First-principles data

CHC on the (111) surface of rhodium precovered with 13.9 oxygen atoms per nm², A = 1.01 nm² | optB88-vdW//rev-vdW-DF2 (remark: the same calculation in rev-vdW-DF2 missed its lab check on clean surfaces) | formation energy (reference species: CH$_4$(g), H$_2$(g)): 5.24 eV | weakening of adsorption relative to the clean surface (positive if weaker): 2.67 eV
stack of bottom (110) BCC Mo, 4 monolayers of (0001) HCP Ti and top (110) BCC Mo, layers bottom-up, 15:14:15 surface cells, max. strain 0.9%, close-packed directions parallel | DFT-r2SCAN (remark: an idealized interface) | Mo–Ti interlayer distance (Mo underneath): 2.28 Å | minimum Mo-Ti distance between the bottom Mo layer and the Ti layer: 2.65 Å
removal of one neutral iodine atom from gaseous CHI$_3$⁻ to leave CHI$_2$⁻ | ωB97M-V//ωB97X-D3(BJ) (remark: not checked against measurements) | dissociation energy at 0 K: 1.44 eV
methyl-functionalized amorphous SiO$_2$ (model of SiOCH) with 2.8 Si-CH$_3$/nm² and 1.4 OH/nm², reaction Ru(tmm)(CO)3 → Ru(tmm)(CO)2* + CO (Ru(tmm)(CO)3 = tricarbonyl(trimethylenemethane)ruthenium) at a full inhibitor layer of butyltrihydroxysilane (bound by Si(nBu)(OH)3 → SiC4H11O3* + H*; 2.8 per nm²), supercell area of 1.45 nm² | r²SCAN+rVV10 (remark: a surface atom is drawn up, over an unknown barrier; an unconfirmed saddle; one patch of a glass that a learned potential made; the slab may have a lower form) | length of the reacting Ru–O bond in the transition-state structure: 3.03 Å | length of the reacting Ru–C bond in the transition-state structure: 3.31 Å
Li adatom on free-standing graphene with a divacancy, at the saddle point for penetration through the sheet | r²SCAN+rVV10 | d$_⊥$ from the sheet mid-plane: 0.00 Å | Bader charge of Li: 0.86 e | μ_Li (Hirshfeld): 0.00 μB | total spin moment of the cell: 0 μB | shortest Li-C distance: 1.85 Å | ΔE$_{def}$(sheet): 0.34 eV
InGaZnO$_4$ (IGZO) (P2/m), $\mathrm{W_{In}}$–$\mathrm{Va_{In}}$ center, Ga and Zn ordered in rows, charge +1, spin 1/2, on the In site with 6 O at a mean 2.19 Å and the In site with 6 O at a mean 2.19 Å, about C1 symmetry, nucleus: In with 6 O at 2.09 to 2.28 Å, 2.23 Å from the atom with the most spin | DFT-HSE06 (remark: the isotropic part lacks core polarization) | Fermi contact hyperfine parameter a of ¹¹⁵In: -74.0 MHz | axial hyperfine parameter b for indium-115 (with A∥ = a + 2b): -2.12 MHz
a-In–Ga–Zn–O with cation ratio In:Ga:Zn = 1:2:1, Ga atom (bonded to 4 O; 3.60 Å from the defect) at interstitial H (charge -1; as H on metal; nearest metals Zn at 1.5 Å, Ga at 2.1 Å, In at 3.3 Å, Zn at 3.4 Å and Ga at 3.5 Å) | DFT-r2SCAN (remark: not checked against measurements; a learned potential made the glass; usually not the lowest form at this charge; includes a lasting rearrangement of the glass; without the cell's charged background, about 0.2 eV higher per unit of positive charge; with the core hole its sign may differ) | ΔE$_B$(Ga 1s, initial state) with respect to the pristine-film Ga average: -0.06 eV | initial-state Ga 1s core-level binding energy shift relative to the same atom in the defect-free structure: 0.20 eV
zinc-blende Si$_{0.5}$Ge$_{0.5}$ (F-43m), point defect $\mathrm{N_{Si}}$, ordered alloy, lowest-energy configuration for each charge state | DD-r²SCAN (remark: the same atoms are lower as another defect; not checked against measurements) | lowest principal value of the force dipole tensor at defect charge q = -1, Fermi level at the top of the valence band (positive when it dilates the crystal): -15.9 eV | P$_2$ (principal elastic dipole components ordered P$_1$ ≤ P$_2$ ≤ P$_3$, positive = expansive), q = -1, E$_F$ = E$_{VBM}$: -15.9 eV | largest eigenvalue of the defect force-dipole tensor at charge -1, with the Fermi level at the valence band edge (positive when the defect expands the lattice): 4.2 eV
an O vacancy near the interface of amorphous Al2O3 on amorphous InGa3Zn2O8, 0.4 Å into the amorphous Al2O3 from interface 2 | DFT-r2SCAN (remark: one site in one model; one charge is only metastable; a nearby site is lower; a lower state of another sort isn't counted; includes a wider rearrangement of the stack; a lower structure may be missing; the same calculation in HSE06 missed its lab check) | E(+2/0) − E$_V$, with E$_V$ of amorphous InGa$_3$Zn$_2$O$_8$: 2.60 eV
tetragonal HfO$_2$ (P42/nmc) with cation sites 6.25% occupied by Sn and O sites 1.56% vacant, uncompensated, unstressed, disorder represented by a single Hf$_{30}$Sn$_2$O$_{63}$ quasirandom cell | r²SCAN+rVV10 (remark: not checked against measurements; the tetragonal cell is distorted, and is tetragonal only on average) | computed bandgap energy (counting any defect levels): 3.3 eV
Si2ON2 (Cmc21), Ga on Si's site | DFT-HSE06 (remark: a lower state may be missing; not checked against measurements) | ZPL (e⁻ capture at q = 0): 5.82 eV | Franck–Condon relaxation energy on electron trapping by the 0 charge state: 1.09 eV | mean energy of the phonons coupled to electron capture by a center of charge 0: 92 meV | lower bound on the Huang–Rhys factor S for electron capture in charge state 0: 11.9 | classical NMP barrier (e⁻ capture, initial charge state 0): 5.14 eV | peak emission energy E$_{em}$ for electron capture at charge 0 (if radiative): 4.73 eV
Y,Gd-codoped t-HfO$_2$ (P42/nmc) with 6.25% Y and 6.25% Gd on the cation sublattice and 3.12% of O sites vacant for charge compensation, unstressed, disorder represented by a single Hf$_{28}$Y$_2$Gd$_2$O$_{62}$ quasirandom cell | r²SCAN+rVV10 (remark: the tetragonal cell is distorted, and is tetragonal only on average) | Z*(Y), mean: 3.95 e | Z*(Hf), mean: 5.20 e | Z*(Gd), mean: 4.01 e | Z*(O), mean: -2.60 e